Simulation summary

SrHf3O6 in P4/mmm, tetragonal was studied in MACE-MPA-0 (machine-learned potential), where its average volume per atom equals 13.9 Å^3/atom.

Within PET-OMat-S (machine-learned potential), beta′-MgAg is found to have a polycrystalline longitudinal sound velocity of 4.105 km s⁻¹, an isotropic aggregate V_S of 2.182 km s⁻¹ and a Debye temperature from elastic wave velocities of 274.4 K.

Within revPBE, an ultrathin sheet of BiSbSeTe2 is found to have a calculated band gap of 0.81 eV.

Within PET-OMat-S (machine-learned potential), CrFePt2 in P4/mmm, tetragonal is found to have an average volume per atom of 13.3 Å^3/atom.

KScHf2O6 in Amm2, orthorhombic (pressure: 2.5 GPa) was studied in AM05 (remark: doubtful), where its electron effective mass m* equals 2.45 m_e.

rock-salt BaSe in Fm-3m (at 0.5 GPa) was studied in vdW-DF2, where its direction-averaged hole mass m_h (harmonic mean) equals 0.500 m_e.

Within LDA, Ta3WS8 in Imm2, orthorhombic is found to have an average volume per atom of 17.3 Å^3/atom.

Within PBE, purple plague (AuAl2) in Fm-3m (-1.6% uniaxial strain along [001]) (remark: without LO-TO splitting) is found to have a highest-frequency Γ mode without LO–TO splitting of 265 1/cm.

ordered Ba0.5Ca0.5SnO3 in Fm-3m, cubic was studied in MACE-MPA-0 (machine-learned potential), where its formation energy per atom equals -2.27 eV/atom.

Within PBEsol, LiSbOSe in R3m, rhombohedral is found to have an average volume per atom of 16.9 Å^3/atom.

ordered AgCl0.5Br0.5 in Imma, orthorhombic (+1.2% equibiaxial strain in (001)) was studied in PET-MAD-S 1.6 (machine-learned potential), where its average volume per atom equals 23.0 Å^3/atom.

As2Te2S in R3m, rhombohedral was studied in PBE+D3(BJ), where its formation energy per atom equals -0.04 eV/atom.